{"compound": "BeCd3O4", "space_group": "Cm", "method": "MACE-MPA-0 (machine-learned potential)", "wavenumber of the lowest-lying optical phonon at the Brillouin zone centre (negative if imaginary) [cm^-1]": -291.2}
{"compound": "COSc2", "space_group": "No. 187", "method": "SevenNet-0 (machine-learned potential)", "wavenumber of the lowest-lying optical phonon at the Brillouin zone centre (negative if imaginary) [cm^-1]": 200.5}
{"compound": "scandium lead tantalum oxide ScPb2TaO6", "space_group": "No. 38", "method": "SevenNet-l3i5 (machine-learned potential)", "wavenumber of the lowest-lying optical phonon at the Brillouin zone centre (negative if imaginary) [cm^-1]": 41.54}
{"compound": "hafnium titanium oxide HfTiO4", "space_group": "No. 119", "system": "under biaxial strain of -2.4% in the (001) plane", "method": "PBEsol", "remark": "doubtful", "wavenumber of the lowest-lying optical phonon at the Brillouin zone centre (negative if imaginary) [cm^-1]": 79.78}
{"compound": "wurtzite SiGe", "space_group": "P63mc", "method": "PBEsol", "wavenumber of the lowest-lying optical phonon at the Brillouin zone centre (negative if imaginary) [cm^-1]": 66.16}
{"compound": "bismuth lead tantalum oxide BiPb2TaO6", "space_group": "No. 12", "method": "PET-OMat-S (machine-learned potential)", "wavenumber of the lowest-lying optical phonon at the Brillouin zone centre (negative if imaginary) [cm^-1]": -44.70}
{"compound": "CCa4I2Se", "space_group": "No. 12", "method": "PBE", "wavenumber of the lowest-lying optical phonon at the Brillouin zone centre (negative if imaginary) [cm^-1]": 57.55}
{"compound": "NbMoN2", "space_group": "P-3m1", "method": "PET-MAD-S 1.6 (machine-learned potential)", "wavenumber of the lowest-lying optical phonon at the Brillouin zone centre (negative if imaginary) [cm^-1]": 162.7}
{"compound": "AsB", "space_group": "No. 194", "system": "(0001) biaxial strain, ε_∥ = +1%, ε_⊥ = 0", "method": "r²SCAN+rVV10", "wavenumber of the lowest-lying optical phonon at the Brillouin zone centre (negative if imaginary) [cm^-1]": 27.59}
{"compound": "intermetallic CoCu2Al", "space_group": "No. 71", "method": "PET-OMat-S (machine-learned potential)", "wavenumber of the lowest-lying optical phonon at the Brillouin zone centre (negative if imaginary) [cm^-1]": -39.05}
{"compound": "Be4O7Te", "space_group": "No. 216", "method": "PBEsol", "wavenumber of the lowest-lying optical phonon at the Brillouin zone centre (negative if imaginary) [cm^-1]": 161.7, "average electronic part of the relative permittivity": 3.389, "mean long-wavelength refractive index": 1.841, "birefringence (n_e − n_o)": 0.000}
{"compound": "LaH2", "space_group": "Fm-3m", "system": "on the lattice of LuH2", "method": "PET-MAD-S 1.6 (machine-learned potential)", "wavenumber of the lowest-lying optical phonon at the Brillouin zone centre (negative if imaginary) [cm^-1]": 1329}